RbSrAs (P4/nmm); WC; directionally averaged hole effective mass (harmonic mean) 0.854 m0
InPS3Se (P1, triclinic); PBEsol; directionally averaged hole effective mass (harmonic mean) 0.716 m0; Hill shear modulus 11.92 GPa; Hill-averaged Young's modulus 29.91 GPa; ν_H 0.255; longitudinal sound speed in the polycrystalline material 3.178 km s⁻¹
Ba3O18Pb3Sr2Ta4 (P-6, hexagonal); r2SCAN; directionally averaged hole effective mass (harmonic mean) 5.702 m0; maximum phonon frequency at Γ (simulation cell) 818.7 cm⁻¹; ΔE_mix vs. P63/m Ba3SrTa2O9 and P63/m Pb3SrTa2O9 5.405 meV/atom
Hg2S3SeZn2 (C2, monoclinic); r2SCAN+D3(BJ)-ATM; directionally averaged hole effective mass (harmonic mean) 0.226 m0; ΔE_mix vs. I-42d HgZnS2 and I-42d HgZnSe2 3.370 meV/atom